second intermediate in the aqueous-phase oxidation of the Al-As bond of AlCl2(H2O)-AsH2 by H2O2, with AlCl2(H2O)-AsH2 modelling AlAs, 3 further explicit waters, etchant at 1 mol/L, multistep oxidation; at this point: with the bond whole and a new group other than water on the metal by B3LYP-D4/C-PCM => distance between the central Al and the leaving As 2.743 Å